Formula, Space group, System, Functional, Remark, Result, expt.
Ge₂N₄Si(010) surface, "P2₁/m, no. 11", 7.6 Å thick film, GGA-PBE, doubtful: it includes the strain energy of another functional's geometry, γ_surf 2.16 J m-2, -
Mg₂Pb(10-10) surface, "P-3m1, no. 164", 5.9 Å thick film, PET-MAD-S 1.6 (machine-learned potential), -, γ_surf 0.51 J m-2, -
Lu2Pd2Pb, P4/mbm, "(100) surface, 3.8 Å film", r²SCAN, -, avg. NN distance rNN 2.830 Å; slab thickness between the outermost nuclei 2.200 Å; shortest nearest-neighbor distance 2.763 Å, -
GePb₂, "I-4m2, no. 119", "neutral Ge on the Pb site (Ge(Pb)) (next to 2 Ge and 2 Pb), 30-atom simulation cell", GGA-PBE, -, DOS within ~0.4 eV of EF 0.295 states/eV per atom, -
As₂CaPd₂(100) surface, "I4/mmm, no. 139", 4.3 Å thick film, r²SCAN, doubtful, DOS within ~0.2 eV of EF 0.408 states/eV per atom, -
defect chalcopyrite In₂Te₄Zn, -, -, GGA-PBE, -, directional harmonic mean hole mass ⟨1/mh*⟩⁻¹ 0.197 m_e, -
Sc3InN4, R-3m, "(11-20) surface, 4.8 Å film", GGA-PBEsol, -, avg. NN distance rNN 2.171 Å; slab thickness between the outermost nuclei 3.318 Å; shortest nearest-neighbor distance 2.062 Å, -
Sr2TiSnO6, P4/mmm, -, r²SCAN, doubtful, effective mass of electrons 1.92 m_e, -
Rb₂S₃(100) surface, "Cmc2₁, no. 36", 11.3 Å thick film, PBE+D3(BJ), -, ionization potential 4.02 eV, -
GeSb₂Se₄, "R3m, no. 160", -, DFT-LDA, doubtful: the gap is so narrow that the bands may be inverted, effective mass of electrons 0.14 m_e, -
tsumoite (BiTe), -, "neutral interstitial B (Bᵢ), 36-atom simulation cell", PBE+D3(BJ), -, largest displacement magnitude among host-lattice atoms 0.419 Å, -
ReSb4, P-1, -, optB88-vdW, -, calculated Eg 0.00 eV, -
Sb, "C2/m, no. 12", biaxially strained by +0.75% in the (11-20) plane, r²SCAN, doubtful, DOS within ~0.4 eV of EF 0.153 states/eV per atom, -
MnSiO4, Cmmm, "neutral Si vacancy, 36-atom cell, from the pure elements", DFT-LDA, doubtful: it includes the strain energy of another functional's geometry, formation energy E_f 12.15 eV, -
NiPtV(001) surface, "C2/c, no. 15", 10.7 Å thick film, GGA-PBEsol, -, DOS within ~0.2 eV of EF 0.895 states/eV per atom, -
θ-Al₂Cu(101) surface, -, 5.6 Å thick film, WC, -, WF 4.48 eV, -
tetragonal ClOY(100) surface, -, 3.9 Å thick film, DFT-LDA, -, calculated Eg 5.02 eV, -
corundum-type In₂O₃(0001) surface, -, 4.8 Å thick film, GGA-PBEsol, -, ionization potential 5.64 eV, In2O3 (Ia-3): ionisation energy 8.15 eV
wurtzite-derived GeMgN₂(100) surface, -, 13.8 Å thick film, GGA-PBEsol, -, γ_surf 1.76 J m-2, -
Al₂Co, "P-3m1, no. 164", -, GGA-PBEsol, -, net magnetic moment μ 0.14 μ_B/atom, -
Cl₆CsRbSn, "F-43m, no. 216", -, GGA-PBEsol, -, polycrystalline transverse sound velocity 1.391 km/s; Debye temperature ΘD from the average sound velocity 148.7 K, -
CCr₂Ga MAX phase(11-20) surface, "P6₃/mmc, no. 194", 5.7 Å thick film, GGA-PBEsol, doubtful, γ_surf 2.85 J m-2, -
Sn2SSe, Pmn21, "neutral S-on-Se antisite, 32-atom cell", rVV10, -, mean radial shift ⟨Δr⟩ of the defect's first neighbours (negative if inward) -0.089 Å; largest displacement magnitude among host-lattice atoms 0.095 Å, -
AlGa₃Te₄, -, sheet, DFT-LDA, -, electron affinity χ 4.09 eV, -
I₂Sr, "Fm-3m, no. 225", "neutral Sr monovacancy (V(Sr)), 24-atom simulation cell", GGA-PBE, -, mean radial shift ⟨Δr⟩ of the defect's first neighbours (negative if inward) 0.111 Å; largest displacement magnitude among host-lattice atoms 0.111 Å, -
Al₂GaN₄Sc, "Pm, no. 6", -, optB88-vdW, -, directional harmonic mean hole mass ⟨1/mh*⟩⁻¹ 2.977 m_e, -
GeN₈Si₄Zr, "I-4, no. 82", "neutral N monovacancy (V(N)) (next to 2 Si), 28-atom simulation cell", GGA-PBE, -, total magnetic moment per cell 1 μB; maximum local spin moment 0.075 μB, -
S₂Se₂TaW, "P3m1, no. 156", "neutral W on the Ta site (W(Ta)), 24-atom supercell, elemental reference states", PET-MAD-S 1.6 (machine-learned potential), doubtful: it includes the strain energy of another functional's geometry, formation energy E_f 0.72 eV, -
GeSi, "Pmc2₁, no. 26", "neutral Si monovacancy (V(Si)) (next to 2 Ge and 2 Si), 24-atom simulation cell", DFT-LDA, -, total magnetic moment per cell 0.000 μB; maximum local spin moment 0.000 μB, -
Ba₂CoNiO₅, "P4/mmm, no. 123", -, GGA-PBEsol, -, net magnetic moment μ 0.50 μ_B/atom, -
GaInSeTe, "R3m, no. 160", -, PET-OMAD-S+D3(BJ) (machine-learned potential), -, E_f -0.29 eV atom⁻¹, -
Al₂In₂Se₃Te₃, -, "neutral Te on the Se site (Te(Se)) (next to 1 Al and 2 In) in a sheet, 20-atom simulation cell", GGA-PBE, -, thickness between the outermost atoms 7.108 Å; mean radial shift ⟨Δr⟩ of the defect's first neighbours (negative if inward) 0.072 Å; largest displacement magnitude among host-lattice atoms 0.181 Å, -